With r2SCAN, we obtain for orthorhombic TaGeSi (Fdd2, orthorhombic) (constrained to the MoGeSi lattice) a resistivity ρ at 300 K of 22 μΩ cm. When unstrained TaGeSi (P6222) is measured, the resistivity is 60 μΩ cm (298 K).
Calculations on orthorhombic ZrNbV₂N₄ (Pmm2, orthorhombic) with r2SCAN yield a resistivity ρ at 300 K of 52 μΩ cm.
With PBEsol, we obtain for orthorhombic NbMo₇ (Cmmm, orthorhombic) a resistivity ρ at 300 K of 5 μΩ cm.
With r2SCAN, we obtain for tetragonal LaTi₂Si₂N (I4/mmm, tetragonal) a resistivity ρ at 300 K of 106 μΩ cm.